With r²SCAN, we obtain for Si on Ga's site next to interstitial N in wurtzite GaN [P63mc] (charge +1, Cs symmetry, local vibrational mode: the 10th highest of 11, in a phonon gap) a fraction of the mode's kinetic energy localized on the defect's N atom of 0.04 and a polar angle θ of the displacement relative to c (defect Si) of 87 degrees. With r²SCAN, we obtain for the B–C complex (BSi–CSi) in 3C-silicon carbide (3C polytype, charge 0, Cs symmetry, local vibrational mode: the 3rd highest of 6, mostly of atoms other than the defect's C and B, in a phonon gap) a 3rd largest fractional contribution to the mode kinetic energy among the 3 C neighbors 1.65 Å away from the B of the defect of 0.03.